First-principles data

crystal & symmetry & functional & result \\
\hline
Cu2 Pt1 Si1 & Imm2 & r²SCAN & Cu 3d PDOS per atom integrated over occupied states 9.7; occupied Cu 3d band centre relative to E$_{F}$ -3.31 eV; Pt 5d PDOS per atom integrated over occupied states 9.1; occupied Pt 5d band centre relative to E$_{F}$ -4.26 eV; Si 3p PDOS per atom integrated over occupied states 3.1; occupied Si 3p band centre relative to E$_{F}$ -4.91 eV \\
Fe1 Mg14 O16 Sr1 & Pmmm & r2SCAN+U & Fe 3d PDOS per atom integrated over occupied states 6.2; occupied Fe 3d band center relative to the valence band maximum -3.19 eV; O 2p PDOS per atom integrated over occupied states 5.5; occupied O 2p band center relative to the valence band maximum -4.03 eV \\
Al8 Cu4 Tm1 & I4/mmm & r²SCAN & Tm 5d PDOS per atom integrated over occupied states 2.6; occupied Tm 5d band centre relative to E$_{F}$ -2.90 eV; Cu 3d PDOS per atom integrated over occupied states 9.7; occupied Cu 3d band centre relative to E$_{F}$ -4.45 eV; Al 3p PDOS per atom integrated over occupied states 2.4; occupied Al 3p band centre relative to E$_{F}$ -4.50 eV \\
Ag1 I1 Te3 & Pmna & r2SCAN+rVV10 & I 5p PDOS per atom integrated over occupied states 5.5; occupied I 5p band center relative to the valence band maximum -2.23 eV \\
PdAu8Zn2 & C2/m & r²SCAN & Pd 4d PDOS per atom integrated over occupied states 9.5; occupied Pd 4d band centre relative to E$_{F}$ -2.23 eV; Au 5d PDOS per atom integrated over occupied states 9.8; occupied Au 5d band centre relative to E$_{F}$ -4.57 eV; Zn 3d PDOS per atom integrated over occupied states 10; occupied Zn 3d band centre relative to E$_{F}$ -7.80 eV \\
C3 Ga3 Mo4 Zr2 & C2/c & r²SCAN & Ga 4p PDOS per atom integrated over occupied states 2.3; occupied Ga 4p band centre relative to E$_{F}$ -3.57 eV; C 2p PDOS per atom integrated over occupied states 3.1; occupied C 2p band centre relative to E$_{F}$ -5.01 eV \\
Fe7Co & C2/m & r²SCAN & Fe 3d PDOS per atom integrated over occupied states 6.8; occupied Fe 3d band centre relative to E$_{F}$ -2.39 eV; Co 3d PDOS per atom integrated over occupied states 7.8; occupied Co 3d band centre relative to E$_{F}$ -2.53 eV \\
rhombohedral Bi$_{2}$Te$_{3}$ & - & r2SCAN+rVV10 & Bi 6s PDOS per atom integrated over occupied states 2.0; occupied Bi 6s band center relative to the valence band maximum -10.87 eV; Bi 6p PDOS per atom integrated over occupied states 2.6; Te 5s PDOS per atom integrated over occupied states 1.9; occupied Te 5s band center relative to the valence band maximum -10.76 eV; Te 5p PDOS per atom integrated over occupied states 4.3 \\
Cu1 Ge2 In3 La3 & P$\bar{6}$2m & r²SCAN & La 5d PDOS per atom integrated over occupied states 2.2; occupied La 5d band centre relative to E$_{F}$ -2.19 eV; La 4f PDOS per atom integrated over occupied states 0.2; occupied La 4f band centre relative to E$_{F}$ -1.59 eV; Cu 3d PDOS per atom integrated over occupied states 9.7; occupied Cu 3d band centre relative to E$_{F}$ -3.19 eV \\
Ga1 Ge3 Hf2 & Amm2 & r²SCAN & Hf 5d PDOS per atom integrated over occupied states 3.3; occupied Hf 5d band centre relative to E$_{F}$ -2.76 eV; Ga 4s PDOS per atom integrated over occupied states 1.1; occupied Ga 4s band centre relative to E$_{F}$ -6.53 eV; Ga 4p PDOS per atom integrated over occupied states 2.1; occupied Ga 4p band centre relative to E$_{F}$ -3.87 eV \\
La6NSe3S2 & C2/m & r2SCAN+rVV10 & La 5d PDOS per atom integrated over occupied states 1.8; occupied La 5d band centre relative to E$_{F}$ -2.92 eV; La 4f PDOS per atom integrated over occupied states 0.2; occupied La 4f band centre relative to E$_{F}$ -2.46 eV; N 2p PDOS per atom integrated over occupied states 4.0; occupied N 2p band centre relative to E$_{F}$ -2.92 eV \\
Ba2 Cl4 Cu4 O11 Te4 & P$\bar{1}$ & r2SCAN+U & Ba 5p PDOS per atom integrated over occupied states 6.0; occupied Ba 5p band center relative to the valence band maximum -11.47 eV; Cu 3d PDOS per atom integrated over occupied states 9.5; occupied Cu 3d band center relative to the valence band maximum -2.64 eV; Te 5s PDOS per atom integrated over occupied states 1.4; occupied Te 5s band center relative to the valence band maximum -9.21 eV \\